Computed values

crystal & symmetry & case & theory & cubic-to-harmonic force ratio in percent at classical thermal displacements & 100 × τ_4ph⁻¹/τ_total⁻¹ for heat-carrying modes & 100 × κC/(κP + κC) \\
\hline
Zr₂FePtSb₂ & I-42d & at 300 kelvin & DFT-r2SCAN & 12 & 3 & 2 \\